| formula | system | method | remark | result |
|---|---|---|---|---|
| excess hydrogen atom in a-Ti₄₂C₁₇N₄₁ | in one cell, at the highest saddle of the easiest endless path, with nearby atoms C 1.11, Ti 1.81, C 1.85 Å away, without zero-point energy | r²SCAN | not checked against measurements; for H in metallic glasses such barriers are mostly above the measured ones; a learned potential made the glass | permeation activation energy (per atom, referenced to gas-phase H₂) 1.04 eV; activation energy for diffusion 1.69 eV |
| excess hydrogen atom in a-Ru₇₂B₂₈ | in one cell, at the highest saddle of the easiest endless path, with nearby atoms Ru 1.71, Ru 1.74, Ru 1.76, B 1.93 Å away, without zero-point energy | r²SCAN | this method missed its lab check on diffusion barriers; for H in metallic glasses such barriers are mostly above the measured ones; a learned potential made the glass | permeation activation energy (per atom, referenced to gas-phase H₂) 0.66 eV; activation energy for diffusion 0.66 eV |
| an extra B atom in amorphous TaN | in one cell, at the highest saddle of the easiest endless path, with nearby atoms N 1.39, Ta 2.13, Ta 2.33, Ta 2.36 Å away, without zero-point energy | RPBE on rescaled r2SCAN geometries | not checked against measurements; for H in metallic glasses such barriers are mostly above the measured ones; a learned potential made the glass | effective permeation barrier per atom, relative to α-rhombohedral B 2.34 eV |
| excess carbon atom in a-Ti₃₅Si₂₂N₄₃ | single model, transition state limiting the easiest long-range path, neighbours Si (1.87 Å), Ti (1.97 Å), Ti (1.98 Å), ZPE not included | RPBE on rescaled r2SCAN geometries | not checked against measurements; a cell of the glass isn't fully settled; the settled glass's own saddles weren't calculated, which makes the barrier unsure; for H in metallic glasses such barriers are mostly above the measured ones; a learned potential made the glass | activation energy of permeation per atom, from diamond 2.14 eV |
| excess sulfur atom in a-Ta₂N | ensemble average over cells, no zero-point contribution | RPBE on rescaled r2SCAN geometries | not checked against measurements; an unconverged hop may be higher; for H in metallic glasses such barriers are mostly above the measured ones; a learned potential made the glass | permeation activation energy E_P per atom relative to S₂ gas in its triplet state 1.24 eV |
| excess oxygen atom in a-ZrB₂ | one cell, migration-limiting saddle on the easiest endless route, neighbours B 1.49 Å, Zr 2.08 Å, Zr 2.11 Å, Zr 2.15 Å, zero-point energy not included | r²SCAN | not checked against measurements; for H in metallic glasses such barriers are mostly above the measured ones; a learned potential made the glass | permeation activation energy E_P per atom relative to O₂ gas in its triplet state -1.25 eV |
| excess sulfur atom in a-WSi₂ | in one cell, at the highest saddle of the easiest endless path, with nearby atoms Si 2.17, W 2.36, W 2.37, Si 2.45, W 2.78 Å away, without zero-point energy | RPBE on rescaled r2SCAN geometries | not checked against measurements; for H in metallic glasses such barriers are mostly above the measured ones; a learned potential made the glass | permeation activation energy E_P per atom relative to S₂ gas in its triplet state 2.78 eV |
| excess bromine atom in a-Ru₅₀Ta₅₀ | in one cell, at the highest saddle of the easiest endless path, with nearby atoms Ru 2.43, Ta 2.49, Ta 2.50, Ru 2.53, Ta 2.62, Ru 2.70, Ru 2.76 Å away, without zero-point energy | RPBE on rescaled r2SCAN geometries | not checked against measurements; for H in metallic glasses such barriers are mostly above the measured ones; a learned potential made the glass | permeation activation energy (per atom, referenced to gas-phase Br₂) 4.33 eV |